Simulation summary

We ran LAK on r2SCAN geometries on Ia-3 In<sub>2</sub>O<sub>3</sub> with 4.8×10²⁰ Cl atoms/cm³ occupying 1.04% of the O positions (periodic array of neutral dopants, at the undoped r2SCAN lattice, no spin-orbit coupling) (remark: not checked against measurements) and found that its Fermi level above the conduction band edge is 0.810 eV.
When Zn2SnO4 (P4122) with In on 6.25% of the Zn sites (1.5×10²¹ cm⁻³) (periodic array of neutral dopants, site beside 6 O, at the undoped r2SCAN lattice, site symmetry 2, no spin-orbit coupling) is calculated with LAK on r2SCAN geometries (remark: not checked against measurements; another form is close in energy, and other methods may prefer it), the Fermi level above the conduction band edge (undoped host with as many electrons in rigid bands) is 1.361 eV and the density of states at the Fermi level (undoped host with as many electrons in rigid bands) is 2.2e+21 per eV per cm³.
When Zn<sub>2</sub>SnO<sub>4</sub> (P<sub>4122</sub>), with 25% of Sn replaced by Sb (3.1 × 10^21 cm^-3) (periodic array of neutral dopants, at the undoped r2SCAN lattice, no spin-orbit coupling) is calculated with TASK on r2SCAN geometries (remark: not checked against measurements), the Fermi level above the conduction band edge (undoped host with as many electrons in rigid bands) is 1.801 eV and the density of states at the Fermi level (undoped host with as many electrons in rigid bands) is 3.8e+21 per eV per cm³.
When BP (F-43m) with Te on 1.56% of the P sites (6.7×10²⁰ cm⁻³) (periodic array of neutral dopants, at the undoped r2SCAN lattice, no spin-orbit coupling) is calculated with TASK on r2SCAN geometries (remark: not checked against measurements), the Fermi level above the conduction band edge (undoped host with as many electrons in jellium) is 0.199 eV.
We ran TASK on r2SCAN geometries on InAlP2 (P-4m2) with Si on 3.12% of the In sites (3.4×10²⁰ cm⁻³) (ordered alloy, periodic array of neutral dopants, at the undoped r2SCAN lattice, no spin-orbit coupling) (remark: not checked against measurements; the band is ill-defined at some k-points; the sampled k-points may miss some valleys) and found that its Fermi level above the conduction band edge is 0.029 eV.
When InGaZnO<sub>4</sub>:V (R3m, 11.1% substitution on the Zn site, [V] = 1.4×10²¹ cm⁻³) (crystal with Ga and Zn in separate layers, periodic array of neutral dopants, at the undoped r2SCAN lattice, no spin-orbit coupling) is calculated with LAK on r2SCAN geometries (remark: not checked against measurements), the Fermi level above the conduction band edge (undoped host with as many electrons in jellium) is 1.312 eV.
We ran DFT-r2SCAN on Si<sub>3</sub>Ge (space group P-4m2) in which Sb replaces 1.56% of the Ge atoms (1.9×10²⁰ cm⁻³) (ordered alloy, periodic array of neutral dopants, at the undoped r2SCAN lattice, no spin-orbit coupling) (remark: not checked against measurements; the sampled k-points may miss some valleys) and found that its Fermi level above the conduction band edge is 0.233 eV.
When Tl-doped ZnO (P63mc, 6.25% of Zn sites substituted, 2.6×10²¹ cm⁻³) (periodic array of neutral dopants, at the undoped r2SCAN lattice, no spin-orbit coupling) is calculated with DFT-r2SCAN (remark: not checked against measurements), the Fermi level above the conduction band edge (undoped host with as many electrons in jellium) is 1.785 eV.